Calculated properties

TiZnGa2 (P4/mmm, No. 123) was studied in DFT (PBEsol), where its elastic constant C13 equals 67.61 GPa, its elastic constant C33 equals 223.7 GPa, its elastic constant C44 equals 71.15 GPa, its Poisson's ratio (Hill average) equals 0.236, its longitudinal speed of sound in a polycrystal equals 5.507 km/s and its transverse speed of sound in a polycrystal equals 3.236 km/s.

Within DFT (PBEsol), TaMn4Mo5 (P4/mmm) is found to have an elastic constant C13 of 182.3 GPa, an elastic constant C33 of 366.8 GPa, an elastic constant C44 of 67.21 GPa, a largest spin moment on one atom of 1.196 μB, a Poisson's ratio (Hill average) of 0.374 and a longitudinal speed of sound in a polycrystal of 5.474 km/s.

SrCoSb (P63/mmc) (on the lattice of SrPdSb) was studied in DFT (PBEsol), where its elastic constant C13 equals 25.38 GPa, its elastic constant C33 equals 47.11 GPa, its elastic constant C44 equals 25.25 GPa, its largest spin moment on one atom equals 1.323 μB, its Poisson's ratio (Hill average) equals 0.247 and its longitudinal speed of sound in a polycrystal equals 3.512 km/s.

Within BEEF-vdW, MgAg2HfSe4 (I-4, No. 82) is found to have an elastic constant C13 of 36.23 GPa, an elastic constant C33 of 49.93 GPa, an elastic constant C44 of 13.01 GPa, a Poisson's ratio (Hill average) of 0.384, a longitudinal speed of sound in a polycrystal of 3.188 km/s and a transverse speed of sound in a polycrystal of 1.385 km/s.

Within WC, BaLi2O2 (I4_1/amd, No. 141) is found to have an elastic constant C13 of 50.09 GPa, an elastic constant C33 of 136.7 GPa, an elastic constant C44 of 28.49 GPa, a Poisson's ratio (Hill average) of 0.299, a longitudinal speed of sound in a polycrystal of 5.228 km/s and a transverse speed of sound in a polycrystal of 2.799 km/s.

Within r2SCAN meta-GGA, Rb2InH5 (P4/mmm, No. 123) is found to have an elastic constant C13 of 10.01 GPa, an elastic constant C33 of 53.55 GPa, an elastic constant C44 of 13.22 GPa, a Poisson's ratio (Hill average) of 0.224, a longitudinal speed of sound in a polycrystal of 3.275 km/s and a transverse speed of sound in a polycrystal of 1.954 km/s.

InAl4PSb4 (I-4) (at 1 GPa) was studied in r2SCAN meta-GGA, where its elastic constant C13 equals 47.69 GPa, its elastic constant C33 equals 94.41 GPa, its elastic constant C44 equals 43.00 GPa, its Poisson's ratio (Hill average) equals 0.274, its longitudinal speed of sound in a polycrystal equals 4.944 km/s and its transverse speed of sound in a polycrystal equals 2.757 km/s.

Within DFT (PBEsol), CaPtPd2 (P4/mmm, No. 123) is found to have an elastic constant C13 of 116.6 GPa, an elastic constant C33 of 175.4 GPa, an elastic constant C44 of 73.71 GPa, a Poisson's ratio (Hill average) of 0.332, a longitudinal speed of sound in a polycrystal of 4.250 km/s and a transverse speed of sound in a polycrystal of 2.131 km/s.

Within r2SCAN meta-GGA, MnCo2Ni9 (P4/mmm, No. 123) is found to have an elastic constant C13 of 163.3 GPa, an elastic constant C33 of 299.7 GPa, an elastic constant C44 of 140.8 GPa, a largest spin moment on one atom of 3.646 μB, a Poisson's ratio (Hill average) of 0.340 and a longitudinal speed of sound in a polycrystal of 5.804 km/s.

FePt4Zn (P4/mmm) was studied in DFT-LDA, where its elastic constant C13 equals 207.0 GPa, its elastic constant C33 equals 334.6 GPa, its elastic constant C44 equals 104.2 GPa, its largest spin moment on one atom equals 2.816 μB, its magnetocrystalline anisotropy (positive for an easy axis) equals 0.639 meV/atom and its magnetocrystalline anisotropy per volume (positive for an easy axis) equals 7.433 MJ/m³.

Within HSE06 hybrid DFT, Fe2PtPdNi2 (P4/mmm, No. 123) (remark: doubtful: it relaxed to a cell whose proportions differ from the given one's by over 8%) is found to have an elastic constant C13 of 163.6 GPa, an elastic constant C33 of 210.3 GPa, an elastic constant C44 of 92.06 GPa, a largest spin moment on one atom of 3.534 μB, a Poisson's ratio (Hill average) of 0.344 and a longitudinal speed of sound in a polycrystal of 4.835 km/s.

Within r2SCAN meta-GGA, Pd3NiCu2 (P4/mmm) is found to have an elastic constant C13 of 172.4 GPa, an elastic constant C33 of 191.1 GPa, an elastic constant C44 of 113.0 GPa, a largest spin moment on one atom of 1.057 μB and a Poisson's ratio (Hill average) of 0.374.

CoNi2In3 (P-3m1, No. 164) was studied in DFT (PBEsol), where its elastic constant C13 equals 87.73 GPa, its elastic constant C33 equals 236.6 GPa, its elastic constant C44 equals 31.72 GPa, its largest spin moment on one atom equals 0.530 μB, its Poisson's ratio (Hill average) equals 0.376 and its longitudinal speed of sound in a polycrystal equals 4.394 km/s.

Within DFT (PBEsol), CaBeAsH (P3m1, No. 156) (on the lattice of CaBePH) is found to have an elastic constant C13 of 43.10 GPa, an elastic constant C33 of 119.3 GPa, an elastic constant C44 of 68.88 GPa, a Poisson's ratio (Hill average) of 0.202, a longitudinal speed of sound in a polycrystal of 6.737 km/s and a transverse speed of sound in a polycrystal of 4.117 km/s.

Within HSE06 hybrid DFT, Ba2PtCu (R3m) is found to have an elastic constant C13 of 4.58 GPa, an elastic constant C33 of 19.84 GPa, an elastic constant C44 of 2.06 GPa and a Poisson's ratio (Hill average) of 0.332.

MgCd2ZnTe4 (P-42m) was studied in r2SCAN meta-GGA, where its elastic constant C13 equals 35.25 GPa, its elastic constant C33 equals 54.47 GPa, its elastic constant C44 equals 22.61 GPa, its Poisson's ratio (Hill average) equals 0.328, its longitudinal speed of sound in a polycrystal equals 3.501 km/s and its transverse speed of sound in a polycrystal equals 1.770 km/s.

WMoCo2 (P4/mmm) was studied in DFT (PBEsol), where its elastic constant C13 equals 195.2 GPa, its elastic constant C33 equals 468.2 GPa, its elastic constant C44 equals 180.1 GPa, its Poisson's ratio (Hill average) equals 0.299, its longitudinal speed of sound in a polycrystal equals 6.039 km/s and its transverse speed of sound in a polycrystal equals 3.234 km/s.

CoRhAl (P3m1) was studied in DFT (PBEsol), where its elastic constant C13 equals 98.48 GPa, its elastic constant C33 equals 368.8 GPa, its elastic constant C44 equals 86.53 GPa, its largest spin moment on one atom equals 1.860 μB, its Poisson's ratio (Hill average) equals 0.273 and its longitudinal speed of sound in a polycrystal equals 6.213 km/s.

Within r2SCAN meta-GGA, LaMnTiPb2 (I-4m2, No. 119) (remark: not the ground state; doubtful) is found to have an elastic constant C13 of 50.95 GPa, an elastic constant C33 of 97.57 GPa, an elastic constant C44 of 9.68 GPa, a largest spin moment on one atom of 4.089 μB, an orbital moment of the most magnetic element of 0.024 μB and a Poisson's ratio (Hill average) of 0.379.

Within BEEF-vdW, Rb2K2HgP2 (R-3m, No. 166) is found to have an elastic constant C13 of 6.16 GPa, an elastic constant C33 of 37.30 GPa, an elastic constant C44 of 5.67 GPa, a Poisson's ratio (Hill average) of 0.279, a longitudinal speed of sound in a polycrystal of 2.865 km/s and a transverse speed of sound in a polycrystal of 1.585 km/s.

IrSeF (P3m1) was studied in r²SCAN+D3(BJ), where its elastic constant C13 equals 33.70 GPa, its elastic constant C33 equals 48.41 GPa, its elastic constant C44 equals 23.52 GPa and its Poisson's ratio (Hill average) equals 0.261.

Within r2SCAN meta-GGA, InAl4N4As (I-4, No. 82) is found to have an elastic constant C13 of 122.5 GPa, an elastic constant C33 of 242.6 GPa, an elastic constant C44 of 125.0 GPa, a Poisson's ratio (Hill average) of 0.268, a Vickers hardness (empirical estimate) of 12.94 GPa and a longitudinal speed of sound in a polycrystal of 7.815 km/s.

Lu2Co2O3Se2 (I4/mmm) was studied in DFT (PBEsol) (remark: not the ground state), where its elastic constant C13 equals 43.35 GPa, its elastic constant C33 equals 83.98 GPa, its elastic constant C44 equals 17.25 GPa, its largest spin moment on one atom equals 1.836 μB, its Poisson's ratio (Hill average) equals 0.311 and its longitudinal speed of sound in a polycrystal equals 3.841 km/s.

Within DFT (PBEsol), Mn2Zr2CSi2 (I4/mmm, No. 139) is found to have an elastic constant C13 of 72.53 GPa, an elastic constant C33 of 391.4 GPa, an elastic constant C44 of 84.71 GPa, a largest spin moment on one atom of 0.779 μB, a Poisson's ratio (Hill average) of 0.244 and a longitudinal speed of sound in a polycrystal of 7.468 km/s.